{"formula": "gaseous SiPhF3", "case": "name: trifluoro(phenyl)silane", "xc": "ωB97M-V without VV10//ωB97X-D3(BJ)", "remark": "not checked against measurements", "static isotropic electronic polarizability α_iso [Å³]": 13.3}
{"formula": "amorphous In-Ga-Zn-O (In:Ga:Zn = 2:3:1)", "case": "O atom (neighbours Ga at 1.84 Å (which has 3 O), Ga at 1.88 Å (4 O), In at 2.48 Å (6 O); 3.01 Å from the defect) at an O vacancy (charge +1; the missing O was bonded to 1 In and 2 Ga; nearest metals Ga at 1.8 Å, In at 2.3 Å, Ga at 2.6 Å, Ga at 3.4 Å and Ga at 3.8 Å)", "xc": "LAK on r2SCAN geometries", "remark": "not checked against measurements; a learned potential made the glass; this form is never the stable one in HSE06", "isotropic hyperfine interaction constant of the ¹⁷O nucleus [MHz]": -48.2, "principal ¹⁷O HFCC (smallest in magnitude) [MHz]": -35.4, "intermediate-magnitude principal value of the ¹⁷O hyperfine tensor [MHz]": -35.6, "¹⁷O hyperfine principal value (largest in magnitude) [MHz]": -73.6}
{"formula": "Hf-alloyed anatase TiO2 with 1 Hf on the Ti sublattice per 8 formula units", "case": "(101) film at +2% biaxial strain, space group P1, the ideal anatase cell's axes", "xc": "PBEsol on r2SCAN+rVV10 geometries", "remark": "this method missed its lab check", "optical relative permittivity parallel to a": 6.63, "high-frequency dielectric constant along b": 6.27, "optical dielectric constant along the c axis": 5.90}
{"formula": "monoclinic ZrO2", "sg": "P21/c", "case": "Ge on Zr's site next to interstitial F, in its lowest form at each charge", "xc": "r2SCAN", "remark": "not checked against measurements", "charge-state -1 relaxation volume, Fermi level pinned to the valence band edge [Å³]": -2.2, "relaxation volume in charge state -1 with the Fermi level at the conduction band minimum [Å³]": -2.3, "gradient of formation energy against tensile biaxial strain, (001) plane, charge -1, p-type limit (EF at VBM) [meV/%]": 161, "∂E_form/∂ε for [100] uniaxial loading with free lateral relaxation, tensile strain positive, charge -1, Fermi energy at the VBM [meV/%]": 84}